1. organosilicate glass (SiCOH) with two methyl groups to three Si (modelled as Si27C18O45H54), reaction Si-CH3 + CH3OH → Si-OCH3 + CH4 of one molecule with one Si-CH3 bond, at one 1.83 Å bond picked as typical, with the attacked Si bonded to 3 O and 1 C, and the leaving C to 3 H and 1 Si at angles of 108°, 111° and 113° to the bond, at the transition state: r2SCAN+rVV10 (remark: the glass is a bond-switching model) Bader atomic charge Q of the attacked silicon centre 3.20 e, net atomic charge of the leaving C from Bader analysis -0.65 e, Bader charge of the molecule-derived O -1.32 e, Bader effective charge of the H atom that undergoes transfer 0.46 e
2. hydrogenated a-SiCN containing 39 atom % H (Si₃₆N₂₂C₂₈H₅₄ supercell), reaction Si-N + H2 → Si-H + H-N of one molecule with one Si-N bond, at one 1.77 Å bond picked as typical, with the attacked Si bonded to 1 N and 3 C, and the leaving N to 3 Si at angles of 113° and 119° to the bond, before the molecule comes: r2SCAN+rVV10 (remark: the glass is a bond-switching model) Bader atomic charge Q of the attacked silicon centre 2.87 e, net atomic charge of the leaving N from Bader analysis -2.33 e